{"formula": "Ru6Ge2Si", "sg": "No. 189", "xc": "PET-OMat-S (machine-learned potential)", "bulk modulus B [GPa]": 236}
{"formula": "Co2NiGe", "sg": "No. 123", "xc": "DFT (PBEsol)", "remark": "doubtful: it relaxed to a cell whose proportions differ from the given one's by over 8%", "bulk modulus B [GPa]": 220}
{"formula": "Y6NbO12", "sg": "R-3", "xc": "MACE-MPA-0 (machine-learned potential)", "bulk modulus B [GPa]": 142}
{"formula": "CS2", "sg": "No. 205", "xc": "r2SCAN+D3(BJ)", "bulk modulus B [GPa]": 7}